First-principles data

[r2SCAN meta-GGA] Ti at a (10-12)[1-210] STGB in hcp Ru, substitutional solute on the Ru site, 2.92 atoms nm⁻²: shortest Ti-Ru distance = 2.57 Å, Bader charge of the Ti solute = 1.47 e, expansion normal to the boundary, relative to the clean one = 0.04 Å